Within r2SCAN, F-doped Cu Σ5 (210)[001] symmetric tilt grain boundary (fcc) (site of lowest segregation energy, one solute atom per 0.86 nm²) is found to have a distance from the F solute to the nearest Cu atom of 1.98 Å, a q$_{Bader}$ of the F solute of -0.77 e and a Voronoi volume V$_{V}$ of solute F of 12.3 Å³.